DFT results

KIn2Ga (F-43m) was studied in MACE-MPA-0 (machine-learned potential), where its bulk modulus equals 22 GPa.
Ge3Si3P4As2 (Cm) was studied in SevenNet-0+D3(BJ) (machine-learned potential), where its bulk modulus equals 45 GPa.
Within MACE-MPA-0 (machine-learned potential), K2Y2SO3 (Pm) is found to have a bulk modulus of 56 GPa.
Within MEAM (force field), Fe2Ni3 (R-3m) is found to have a bulk modulus of 180 GPa.
Within MACE-MPA-0 (machine-learned potential), IrNiSi2 (Pmn21) is found to have a bulk modulus of 191 GPa.
AlGa5P3As3 (Cm) was studied in PET-MAD-S 1.6 (machine-learned potential), where its bulk modulus equals 72 GPa.
Within PET-OMat-S (machine-learned potential), Na3LiBr2Cl2 (Cmm2) is found to have a bulk modulus of 16 GPa.
Within DFT-PBEsol, InGa3Sb4 (P-43m) is found to have a bulk modulus of 49 GPa.